Computed values

When gaseous BMeCl2 (name: dichloro(methyl)borane) is calculated with binary-encounter-Bethe (BEB) theory on G0W0 levels//ωB97X-D3(BJ) (remark: not checked against measurements), the electron energy at the peak of the ionization cross section is 70 eV. When Cl replacing O paired with F replacing O in monoclinic ZrO2 (space group P21/c) (charge +1, spin 1/2, on the O site with 3 Zr at a mean 2.09 Å and the O site with 3 Zr at a mean 2.09 Å, about C1 symmetry, nucleus: O with 4 Zr at 2.14 to 2.27 Å, 2.17 Å from the atom with the most spin) is calculated with r2SCAN on HSE06 geometries (remark: in a test radical the isotropic part was over 25% off the all-electron value), the isotropic ¹⁷O hyperfine coupling a is -0.23 MHz and the axial ¹⁷O hyperfine coupling b (A∥ = a + 2b) is -2.93 MHz. We ran G0W0@ωB97X-D3(BJ)//ωB97X-D3(BJ) on gaseous IrCl(PF3) (name: chloro(trifluorophosphine)iridium) (remark: not checked against measurements) and found that its binding energy of occupied level 1 (counted from the highest, with levels of like energy grouped) is 9.8 eV, its binding energy of occupied level 2 (counted from the highest, with levels of like energy grouped) is 10.0 eV, its binding energy of occupied level 3 (counted from the highest, with levels of like energy grouped) is 10.1 eV, its binding energy of occupied level 4 (counted from the highest, with levels of like energy grouped) is 10.9 eV, its binding energy of occupied level 5 (counted from the highest, with levels of like energy grouped) is 11.2 eV and its binding energy of occupied level 6 (counted from the highest, with levels of like energy grouped) is 11.9 eV. We ran DD-r2SCAN + one-dimensional multiphonon theory with HSE06 coupling on Li on Ga's site next to Zn on Ga's site in wurtzite GaN (space group P63mc) (net spin 1 μB at charge -2 and 0 μB at charge -3) (remark: the pair isn't bound at some charges; from an extrapolated curve; other routes probably dominate; such values missed their lab check badly, and real capture can be far faster) and found that its direct multiphonon capture cross-section at 300 K (hole capture at charge -3) is 1.4e-21 cm². We ran PBEsol + defect scattering theory on the C_Al-derived rearranged defect in cubic Nb3Al (space group Pm-3n) (remark: not checked against measurements; the lattice has imaginary phonons in one or more functionals; may not be converged with the cell's size; a host atom left its site as it relaxed; probably only metastable against splitting into two defects) and found that its residual resistivity in the dilute limit is 54.3 μΩ cm per at.%. When the removal of one surface atom as SiBr4(g) on Br-adsorbed Si(111) (θ = 7.8 Br/nm², clean starting surface: 2×2 with adatoms and rest atoms) (1.53 nm² surface cell) is calculated with rev-vdW-DF2//r2SCAN+rVV10 (remark: not checked against measurements; a rebuilt layer, which a real surface needn't reach; an upper bound), the removal energy (at the easiest site found, with any ligands taken from the surface) is 4.24 eV. When the 11 O atoms (those within 4 Å of the defect) at an O vacancy holding one H (charge +1; as H on metal; the missing O was bonded to 3 In; nearest metals In at 2.0 Å, In at 2.1 Å, In at 2.4 Å, Ga at 3.1 Å and Zn at 3.3 Å) in amorphous In-Ga-Zn oxide (In:Ga:Zn = 2:3:1) is calculated with r2SCAN (remark: not checked against measurements; a learned potential made the glass; without the cell's charged background, about 0.2 eV higher per unit of positive charge), the mean initial-state O 1s binding-energy shift (relative to the same atoms without the defect) is 0.12 eV. We ran LAK on r2SCAN geometries on an O atom (bonded to 4 Zn; 3.87 Å from the defect) at an O vacancy with one H 2.3 Å away (charge -1; as H on metal; the missing O was bonded to 2 Ga and 1 Zn; the metals nearest to the vacant site are Ga at 1.6 Å, Ga at 1.8 Å, Zn at 2.5 Å, Zn at 2.9 Å and Zn at 3.3 Å) in amorphous ternary oxide containing gallium and zinc in a mole ratio of 1 to 5 (remark: such values missed their lab check; a learned potential made the glass; metals trap two of the electrons, and in HSE06 such forms are almost never as stable as charge +1) and found that its quadrupole coupling C_Q of ¹⁷O is -1.41 MHz. We ran binary-encounter-Bethe (BEB) theory on G0W0 levels//ωB97X-D3(BJ) on gaseous SiMe2(NiPr2) (name: (diisopropylamido)dimethylsilicon) (remark: not checked against measurements) and found that its electron-impact ionization rate coefficient (Maxwellian electrons, kT = 2 eV) is 1.3e-15 m³/s, its electron-impact ionization rate coefficient (Maxwellian electrons, kT = 3 eV) is 7.8e-15 m³/s, its electron-impact ionization rate coefficient (Maxwellian electrons, kT = 5 eV) is 4.5e-14 m³/s and its electron-impact ionization rate coefficient (Maxwellian electrons, kT = 10 eV) is 2.2e-13 m³/s. When the band of the Ge-N stretch of N bonded to two C and Ge (the higher in wavenumber of 2 such; one mode per cell) at the reacting site after the step Hf(NEtMe)4 → Hf(NEtMe)3* + NEtMe* on clean p(2×2)-reconstructed Ge(100) surface with asymmetric dimers (cell area 1.3 nm²) is calculated with rev-vdW-DF2 (remark: the product may have lower forms), the harmonic wavenumber is 539 cm-1. We ran r2SCAN+rVV10 on the ligand transfer F* + Zn(C2H5)2 → C2H5* + ZnF(C2H5), which hands C2H5 to a top Li atom (originally bonded to 5 F) on LiF(100) (1.18 nm² cell) and found that its length of the new C-Li bond in the product is 2.37 Å. When a C atom (bonded to 3 H and N; one of 2 alike) of intact adsorbed SiH3(NMe2) on bare AlN(10-10) (coverage 1.08 per nm²) is calculated with r2SCAN ΔSCF on r2SCAN+rVV10 geometries (remark: its lab check passed, but had no case like this; at best metastable, as a reacted form is lower), the core-level C 1s binding energy (from the vacuum level of the adsorbate-free surface, calibrated to one measured line) is 290.33 eV. We ran DD-r2SCAN on Sr replacing Hf in polar orthorhombic HfO2 (space group Pca21) (M_tot = 1 μ_B at q = +1, M_tot = 0 μ_B at q = 0) (remark: the same atoms are lower as another defect; such values missed their lab check) and found that its vertical emission energy if radiative (electron capture at charge +1) is 4.29 eV and its vertical photoionization energy (hole release from charge +1) is 2.58 eV. When Ni replacing Hf in hafnon (HfSiO4) (charge 0, spin 1, about C1 symmetry, nucleus: O with 1 Si at 1.63 Å, 1 Hf at 2.06 Å and 1 Ni at 2.14 Å, 2.14 Å from the atom with the most spin) is calculated with HSE06, the isotropic ¹⁷O hyperfine coupling a is -16.4 MHz, the axial ¹⁷O hyperfine coupling b (A∥ = a + 2b) is -3.88 MHz, the net spin on the atom (in its Voronoi cell) is 0.034 electrons, the net s spin on the atom (in its PAW sphere) is 0.004 electrons and the net p spin on the atom (in its PAW sphere) is 0.028 electrons. We ran RPBE at r2SCAN's lattice on a C-on-Si antisite paired with a Si vacancy defect in 3C-SiC (space group F-43m) (3C polytype, charge -1, Cs symmetry, local vibrational mode: the highest of 3, mostly of atoms other than the defect's C, in a phonon gap) (remark: its lab check passed, but had no case like this) and found that its harmonic wavenumber is 708 cm-1. We ran rev-vdW-DF2 on scission of CHNH2* into NH2* and CH* on Al-terminated ZrAl3 (110) in the D0₂₃ (ZrAl3-type) structure and found that its C-N distance in the transition state (breaking bond) is 2.20 Å, its magnitude of the transition state's imaginary frequency (rigid slab) is 317 cm-1, its net Bader charge on the adsorbate in the transition state is -1.84 e and its zero-point correction to the forward barrier is -0.11 eV. When Bi on Ru's site in amorphous Ru50Zr50 (mean over sites) is calculated with RPBE on r2SCAN geometries (remark: the same calculation in r2SCAN missed its lab check; a learned potential made the glass; only 2 sites gave a value; sites were chosen for an easy hop of the host's atom), the activation energy of the vacancy hop relative to Ru's own (barrier difference less binding) is -0.68 eV. When an interstitial S atom in hexagonal La2O3 (space group P-3m1) (most stable configuration on the diffusion path) is calculated with HSE06 (remark: a rival form or path lies close; not checked against measurements), the relaxation volume (charge +2, Fermi level at the valence band top) is 20.4 Å³ and the relaxation volume (charge +2, Fermi level at the conduction band bottom) is 22.1 Å³. We ran rev-vdW-DF2 on Si3H8 on Si-terminated Mo3Si(110) with 7.4 Br atoms per nm² preadsorbed (surface cell area 1.35 nm²) (remark: a rough estimate, and no saddle) and found that its energy to press the molecule through the layer, relative to the gas is 0.67 eV. When the reaction Al(acac)I2* → Al(acac)I* + I* on Al/Cu-terminated η2-CuAl(001) (axes b < c < a) (acac: acetylacetonate) is calculated with harmonic transition-state theory on RPBE//rev-vdW-DF2, the log10 of the forward rate constant in s⁻¹ (200 °C) is 11.6, the log10 of the forward rate constant in s⁻¹ (300 °C) is 11.7, the log10 of the forward rate constant in s⁻¹ (400 °C) is 11.8, the log10 of the backward rate constant in s⁻¹ (300 °C, per site at unit coverages) is 4.7 and the log10 of the reaction probability per collision from the gas (300 °C) is -5.1. We ran detailed balance with unit sticking on rev-vdW-DF2 on CH3OH/Ir(100) (remark: this method missed its lab check on binding energies) and found that its log10 of the desorption rate constant in s⁻¹ (200 °C) is 8.8, its log10 of the desorption rate constant in s⁻¹ (300 °C) is 10.0 and its log10 of the desorption rate constant in s⁻¹ (400 °C) is 10.8. We ran B3LYP-D4/C-PCM on the sixth transition state in the aqueous cleavage of the Si-Si bond of SiF3-SiH3 (a cluster model of silicon) by NH2O⁻ (3 further explicit waters, etchant at 1 mol/L, associative path; at this point: H transfer) and found that its Si-Si distance (bond to the leaving group) is 5.340 Å and its magnitude of the imaginary frequency is 1038 cm-1. When a Zn atom (bonded to 3 O; to 4 O without the defect; 2.39 Å from the defect) at an O vacancy (charge +2; the missing O was bonded to 1 In and 2 Zn; nearest metals Zn at 2.0 Å, In at 2.1 Å, Zn at 2.4 Å, Zn at 3.4 Å and Zn at 3.4 Å) in amorphous ternary oxide containing indium and zinc in a mole ratio of 1 to 1 is calculated with r2SCAN (remark: such values missed their lab check; a learned potential made the glass; includes a lasting rearrangement of the glass), the quadrupole coupling C_Q of ⁶⁷Zn is 56.8 MHz and the field-gradient asymmetry η is 0.29. We ran ωB97X-D3(BJ) on the reactant complex of the gas-phase protolysis Ir(Me-amd)(CO)2 + HCOOH → Ir(HCOO)(CO)2 + HMe-amd (singlet; HMe-amd: N,N'-dimethylacetamidine, Me-amd: N,N'-dimethylacetamidinate) and found that its Ir-N distance (bond that the reaction breaks) is 2.07 Å, its Ir-N Mayer bond order (bond that the reaction breaks) is 1.07, its H-O distance (bond that the reaction breaks) is 1.00 Å, its H-O Mayer bond order (bond that the reaction breaks) is 0.80, its Ir-O distance (bond that the reaction forms) is 3.27 Å and its Ir-O Mayer bond order (bond that the reaction forms) is 0.00. We ran r2SCAN on HSE06 geometries on Ni on Si's site in Si2N2O (space group Cmc21) (charge -2, spin 1, about C1 symmetry, nucleus: N with 2 Si at 1.64 to 1.65 Å and 1 Ni at 1.93 Å, 1.93 Å from the atom with the most spin) (remark: in a test radical the isotropic part was over 25% off the all-electron value) and found that its isotropic ¹⁴N hyperfine coupling a is 3.36 MHz and its axial ¹⁴N hyperfine coupling b (A∥ = a + 2b) is 1.44 MHz. When an O atom (neighbours Ga at 1.85 Å (which has 4 O), In at 2.08 Å (5 O), In at 2.19 Å (6 O); 2.56 Å from the defect) at interstitial H (charge -1; as H on metal; nearest metals Ga at 1.5 Å, Ga at 2.8 Å, Ga at 3.0 Å, Ga at 3.3 Å and In at 3.4 Å) in amorphous ternary oxide containing indium and gallium in a mole ratio of 1 to 2 is calculated with r2SCAN (remark: not checked against measurements; a learned potential made the glass; usually not the lowest form at this charge; without the cell's charged background, about 0.2 eV higher per unit of positive charge; with the core hole its sign may differ), the initial-state O 1s binding-energy shift (relative to its element's mean in the defect-free film) is -0.34 eV and the initial-state O 1s binding-energy shift (relative to the same atom without the defect) is -0.56 eV. When a surface O atom (bonded to 2 Si, and to Hf of the adsorbate; level with the adsorbate-free surface's top heavy atom; one of 2 alike) beside the adsorbed product of the step HfCl4 → HfCl3* + Cl* on hydroxyl-free, siloxane-reconstructed α-quartz SiO2(0001) surface (adsorbed at an areal density of 0.70/nm²) is calculated with PBEsol ΔSCF on r2SCAN+rVV10 geometries (remark: its lab check passed, but had no case like this; the product may have lower forms), the core-level O 1s binding energy (from the vacuum level of the adsorbate-free surface, calibrated to one measured line) is 538.93 eV and the core-level O 1s binding-energy shift (relative to the substrate's own line) is 0.64 eV. When the aqueous conversion of [La(C6H4O2)2(H2O)5]⁻ (distorted capped square antiprismatic, singlet, ligand bound by 4 phenolic O) to [La(C6H4O2)2(H2O)5]⁻ (dodecahedral, singlet, ligand bound by 3 phenolic O) (ligand, in any protonation state: catecholate) is calculated with r2SCAN-D4/SMD//B3LYP-D4 with no outer waters (remark: not checked against measurements), the standard Gibbs energy change at 25 °C is 7.3 kJ/mol. When Cu replacing Ga paired with an interstitial H atom in ZB GaAs (M_tot = 1 μ_B at q = 0, M_tot = 0 μ_B at q = -1) is calculated with HISS (remark: such values missed their lab check), the effective phonon energy (charge 0, along the 0/-1 configuration coordinate) is 14 meV, the relaxation energy (charge -1, from the geometry of charge 0) is 0.12 eV, the Huang Rhys factor (charge -1, from the geometry of charge 0) is 7.8, the effective phonon energy (charge -1, along the 0/-1 configuration coordinate) is 15 meV and the emission width at 0 K (electron capture at charge 0) is 0.11 eV. We ran RPBE on a 5-atom Zn cluster on θ-TaN(0001) with a full layer of NH in the sites of the next N (most stable configuration found, no reaction with the surface) (remark: the same calculation in r2SCAN+rVV10 missed its lab check; a larger cell may hold a lower, longer shape; an idealized termination) and found that its binding energy per atom against isolated adatoms (positive if bound) is 0.06 eV, its energy to detach one atom as an isolated adatom is -0.17 eV, its energy per atom relative to the bulk metal is 0.68 eV and its binding energy per atom against free atoms (positive if bound) is 0.06 eV. We ran r2SCAN on interstitial P (P_i) diffusion in orthorhombic MoN (space group Pnma) (at rest P takes a site of N and pushes that atom out, at the highest saddle for diffusion in three dimensions, P next to 1 N, host Mo displaced off the lattice sites) and found that its vibrational energy ħω of P in the fixed host (lowest of three modes) is 41 meV, its vibrational energy ħω of P in the fixed host (middle of three modes) is 55 meV and its vibrational energy ħω of P in the fixed host (highest of three modes) is 73 meV. When a Zn atom (bonded to 4 O at 1.95 to 2.05 Å) in amorphous ternary oxide containing indium and zinc in a mole ratio of 1 to 3 (defect-free quenched configuration #6) is calculated with r2SCAN with semicore states (remark: such values missed their lab check; a learned potential made the glass), the quadrupole coupling C_Q of ⁶⁷Zn is 19.3 MHz.